With HSE06, we obtain for the (110) ZnAg3Y4 surface (space group P4/mmm, No. 123) (12.6 Å film) a theoretical band gap of 0.00 eV.
Calculations on SnCa3 (space group P63/m, No. 176) with vdW-DF3-opt1 yield a theoretical band gap of 0.00 eV.